DFT results

Formula	Symmetry	System	Theory	Remark	Result
CoMnS3(100) surface	P2_1/m, #11	slab thickness = 11.3 Å	HISS	-	electronic density of states near the Fermi level (within about 0.2 eV) 0.126 states/eV per atom; electron spin polarization in an energy window around EF 100 %; highest spin magnetic moment among all atomic sites 3.680 μ_B
Ir2CuZn(110) surface	P4mm, #99	slab thickness = 7.7 Å	DFT (PBEsol)	-	electronic density of states near the Fermi level (within about 0.2 eV) 0.727 states/eV per atom
Co2Pd2Ni3(100) surface	Imm2, #44	slab thickness = 6.4 Å	DFT (LDA)	-	electronic density of states near the Fermi level (within about 0.2 eV) 1.499 states/eV per atom; electron spin polarization in an energy window around EF -74.01 %; highest spin magnetic moment among all atomic sites 2.006 μ_B
Pt2NiAg	R-3m	(11-20) surface, 8.2 Å film	r2SCAN+rVV10	-	electronic density of states near the Fermi level (within about 0.2 eV) 0.678 states/eV per atom; electron spin polarization in an energy window around EF -53.38 %; highest spin magnetic moment among all atomic sites 1.216 μ_B
ErAgTe2	P-42_1m, #113	-	DFT (PBEsol)	-	electronic density of states near the Fermi level (within about 0.2 eV) 1.494 states/eV per atom; electron spin polarization in an energy window around EF -77.02 %; highest spin magnetic moment among all atomic sites 2.587 μ_B
MnFe2Ni2(0001) surface	R-3m, #166	slab thickness = 4.0 Å	BEEF-vdW	-	electronic density of states near the Fermi level (within about 0.2 eV) 1.356 states/eV per atom; electron spin polarization in an energy window around EF -79.34 %; highest spin magnetic moment among all atomic sites 3.573 μ_B
La2Pd6Sn	P-3m1	(10-11) surface, 7.7 Å film	hybrid DFT (HSE06)	-	electronic density of states near the Fermi level (within about 0.2 eV) 0.339 states/eV per atom
Pt5Sn(100) surface	C2/m, #12	slab thickness = 8.3 Å	HISS	-	electronic density of states near the Fermi level (within about 0.2 eV) 0.612 states/eV per atom
CoPt2Cu4(100) surface	Immm, #71	slab thickness = 6.7 Å	DFT (r2SCAN)	-	electronic density of states near the Fermi level (within about 0.2 eV) 0.441 states/eV per atom; electron spin polarization in an energy window around EF -34.36 %; highest spin magnetic moment among all atomic sites 2.252 μ_B
Zr2GaC	R-3m, #166	-	OFR2	-	electronic density of states near the Fermi level (within about 0.2 eV) 0.334 states/eV per atom; average band velocity magnitude at EF 5.237 10⁵ m/s
CuAl5	Pmmm	(110) surface, 4.5 Å film	DFT (r2SCAN)	doubtful	electronic density of states near the Fermi level (within about 0.2 eV) 0.394 states/eV per atom
RhSn2	-	(101) surface slab, ~11 Å thick, outermost Sn replaced by Pb	HSEsol	-	electronic density of states near the Fermi level (within about 0.2 eV) 0.441 states/eV per atom
MgNbCo2	-	(110) film, about 9 Å thick, with Ni for the outermost Co	DFT (r2SCAN)	-	electronic density of states near the Fermi level (within about 0.2 eV) 0.516 states/eV per atom; electron spin polarization in an energy window around EF 20.16 %; highest spin magnetic moment among all atomic sites 1.094 μ_B
CdCoOS	-	(100) surface slab, with a thickness of about 11 Å, orientation given in the ordered crystal's own axes	BEEF-vdW	-	electronic density of states near the Fermi level (within about 0.2 eV) 0.461 states/eV per atom; electron spin polarization in an energy window around EF -44.40 %; highest spin magnetic moment among all atomic sites 2.205 μ_B
MgIr2Sn2	-	(10-10) surface slab, with a thickness of about 12 Å, orientation given in the ordered crystal's own axes	optB88-vdW	-	electronic density of states near the Fermi level (within about 0.2 eV) 0.474 states/eV per atom
Ta5W4Al(101) surface	P4/mmm, #123	slab thickness = 9.6 Å	HSE12s	-	electronic density of states near the Fermi level (within about 0.2 eV) 0.566 states/eV per atom
Ca2PtAu(010) surface	Amm2, #38	slab thickness = 3.9 Å	MS-PBEl	doubtful	electronic density of states near the Fermi level (within about 0.2 eV) 0.617 states/eV per atom
TaNbMoMn(110) surface	P4mm, #99	slab thickness = 11.0 Å	r2SCAN+rVV10	doubtful: the cells may be in different spin or electronic states, so their differences needn't come from the stated change	electronic density of states near the Fermi level (within about 0.2 eV) 0.838 states/eV per atom
Au6Ag2In	C2/m	-	HISS	doubtful	electronic density of states near the Fermi level (within about 0.2 eV) 0.191 states/eV per atom
Pd3Te2(110) surface	Cmcm, #63	slab thickness = 14.8 Å	DFT (PBEsol)	-	electronic density of states near the Fermi level (within about 0.2 eV) 0.572 states/eV per atom
LaScGa2	Fm-3m, #225	-	WC	-	electronic density of states near the Fermi level (within about 0.2 eV) 0.540 states/eV per atom; average band velocity magnitude at EF 4.370 10⁵ m/s
manganese ditelluride (MnTe2)	Pa-3, #205	(001) face, slab thickness = 12.6 Å	DFT (PBEsol)	-	electronic density of states near the Fermi level (within about 0.2 eV) 0.869 states/eV per atom; electron spin polarization in an energy window around EF -67.81 %; highest spin magnetic moment among all atomic sites 3.102 μ_B
MgLaZn	P-62m	-	r2SCAN+SOC	-	electronic density of states near the Fermi level (within about 0.2 eV) 0.873 states/eV per atom
NiNb2S4Se2	C2/m	sheet, 2 layers	SG4	-	electronic density of states near the Fermi level (within about 0.2 eV) 0.197 states/eV per atom